First-principles data

NH2 adsorbed on Mo(110) with an O precoverage of 10.7 nm⁻², 1.12 nm² cell / rev-vdW-DF2 (remark: the layer has a lower arrangement that the search missed) / shortest N–Mo bond length between adsorbate and surface: 2.14 angstrom / adsorbate N–H bond length: 1.03 angstrom